InN in P6₃mc, hexagonal wurtzite, tensile loading parallel to [101̄0], cell otherwise free to deform
functional: DFT (r2SCAN)
volume change (at 1% tensile strain): 0.4 %
volume change (at 2.5% tensile strain): 0.9 %
volume change (at 5% tensile strain): 1.8 %
volume change (at 7.5% tensile strain): 2.6 %
volume change (at 10% tensile strain): 3.4 %
volume change (at 12.5% tensile strain): 4.2 %

GaSb in F4̄3m, pure shear stress on the (110) plane in the [001] direction
functional: DFT (r2SCAN)
volume change (at 1.4% shear strain): 0.0 %
volume change (at 3.5% shear strain): 0.0 %
volume change (at 7% shear strain): 0.1 %
volume change (at 10.5% shear strain): 0.3 %
volume change (at 14% shear strain): 0.5 %
volume change (at 17.5% shear strain): 0.8 %

ZrSi₂ in Cmcm, C49, cell axes c < a < b, [010] tensile loading with transverse stresses relaxed to zero
functional: DFT (r2SCAN)
volume change (at 1% tensile strain): 0.6 %
volume change (at 2.5% tensile strain): 1.5 %
volume change (at 5% tensile strain): 3.0 %
volume change (at 7.5% tensile strain): 4.4 %
volume change (at 10% tensile strain): 5.8 %
volume change (at 12.5% tensile strain): 7.3 %

MoSi₂ in P6₂22, C40 phase, pure shear stress on the (112̄1) plane in the [11̄00] direction
functional: DFT (r2SCAN)
remark: treated as a metal, though r2SCAN gives it a small gap
volume change (at 21% shear strain): 3.7 %
volume change (at 22.8% shear strain): 4.4 %
volume change (at 24.5% shear strain): 5.3 %

FeAl in Pm3̄m, under uniaxial tension along [100], all other stress components relaxed
functional: DFT (r2SCAN)
remark: a lower, probably false magnetic state was set aside; run without spin, though a magnetic state lies lower at the highest stress; past the first instability in r2SCAN
volume change (at 7.5% tensile strain): 2.6 %
volume change (at 10% tensile strain): 3.6 %
volume change (at 12.5% tensile strain): 4.5 %
volume change (at 15% tensile strain): 5.5 %
volume change (at 17.5% tensile strain): 6.4 %
volume change (at 20% tensile strain): 6.7 %

Mo in Im3̄m, ordered alloy with Be substituting for 1 of 16 Mo atoms, Mo₁₅Be cell in Pm-3m, no net charge, uniaxial-stress tension in [100], other stress components zero
functional: DFT (r2SCAN)
volume change (at 1% tensile strain): 0.5 %
volume change (at 2.5% tensile strain): 1.1 %
volume change (at 5% tensile strain): 2.3 %
volume change (at 7.5% tensile strain): 3.2 %
volume change (at 10% tensile strain): 4.1 %
volume change (at 12.5% tensile strain): 4.7 %

LiTaO3 in R3c, LiNbO3-type structure, in biaxial tension in (11-20), equal strains in the plane, free along its normal
functional: DFT (r2SCAN)
volume change (at 0.8% biaxial strain): 1.1 %
volume change (at 2% biaxial strain): 2.9 %
volume change (at 4% biaxial strain): 5.8 %
volume change (at 6% biaxial strain): 9.0 %

InP in P6₃mc, B4 structure, fully relaxed (pure) shear in the (0001)[21̄1̄0] system
functional: DFT (r2SCAN)
volume change (at 1.4% shear strain): 0.0 %
volume change (at 3.5% shear strain): 0.0 %
volume change (at 7% shear strain): -0.1 %
volume change (at 10.5% shear strain): -0.3 %
volume change (at 14% shear strain): -0.6 %
volume change (at 17.5% shear strain): -0.9 %

CoSi₂ in Fm3̄m, fluorite-type structure, at 2 GPa hydrostatic tension, shear on (001) along [110] with other stresses relaxed, stress and strain relative to the dilated state
functional: DFT (r2SCAN)
remark: the structure may change to another form before the highest stress; past the first instability in r2SCAN
volume change (at 14.9% shear strain): 0.8 %
volume change (at 15.8% shear strain): 1.0 %
volume change (at 17.5% shear strain): 1.1 %
volume change (at 21% shear strain): 1.5 %
volume change (at 24.5% shear strain): 2.1 %
volume change (at 28% shear strain): 2.8 %

RuSi in Pm3̄m, pure shear stress on the (110) plane in the [001] direction
functional: DFT (r2SCAN)
remark: past the first instability in r2SCAN
volume change (at 35% shear strain): 7.4 %

InAs in F4̄3m, compressed along the [110] axis, cell otherwise free to relax
functional: DFT (r2SCAN)
volume change (at 0.8% compressive strain): -0.4 %
volume change (at 2% compressive strain): -0.9 %
volume change (at 4% compressive strain): -1.9 %
volume change (at 6% compressive strain): -3.0 %
volume change (at 8% compressive strain): -4.1 %
volume change (at 10% compressive strain): -5.2 %

AlP in F4̄3m, pure shear stress on the (111) plane in the [112̄] direction
functional: DFT (r2SCAN)
volume change (at 21% shear strain): -1.6 %
volume change (at 24.5% shear strain): -2.3 %
volume change (at 28% shear strain): -3.0 %
volume change (at 31.5% shear strain): -3.8 %
volume change (at 35% shear strain): -4.7 %
volume change (at 38.5% shear strain): -5.8 %

PdSi in Pnma, MnP-type phase, cell edges b < a < c, stretched along [010] with zero transverse and shear stresses
functional: DFT (r2SCAN)
volume change (at 1% tensile strain): 0.2 %
volume change (at 2.5% tensile strain): 0.6 %
volume change (at 5% tensile strain): 1.3 %
volume change (at 7.5% tensile strain): 1.9 %
volume change (at 10% tensile strain): 2.5 %
volume change (at 12.5% tensile strain): 3.1 %

BAs in F4̄3m, [100] tensile test at a constant confining pressure of 8 GPa, other stresses relaxed, stress and strain measured from the hydrostatically compressed state
functional: DFT (r2SCAN)
volume change (at 1% tensile strain): 0.6 %
volume change (at 2.5% tensile strain): 1.4 %
volume change (at 5% tensile strain): 3.0 %
volume change (at 7.5% tensile strain): 4.7 %
volume change (at 10% tensile strain): 6.5 %
volume change (at 12.5% tensile strain): 8.4 %